the nitrogen-on-oxygen substitutional defect in InGaZnO4 (amorphous, 270 K/ps cooling) (on a fourfold O site with Zn (1.87, 1.98 Å) and In (2.08, 2.22 Å) neighbors in the pristine host, Fermi energy at the conduction band edge, with respect to ½N2 and ½O2) was studied in HSE06 hybrid DFT (remark: a learned potential made the glass; not checked against measurements, and a related check on crystals missed; a single hole may be bound too weakly; one site in one model), where its E_f (q = 0) equals 4.98 eV.

Within RPBE//rev-vdW-DF2, c-C(CCH3)CHCH(O)CHCH/Ru(10-11) (remark: the same calculation in rev-vdW-DF2 missed its lab check) is found to have a ΔE_f (vs. CH4(g), H2O(g), H2(g)) of 8.41 eV.